compound, space group, functional, density of states within about 0.2 eV of the Fermi energy [states/eV per atom], Fermi-surface average of v_F [10⁵ m/s]
NiAs-type NbS, P6₃/mmc, BLYP, 0.753, 4.865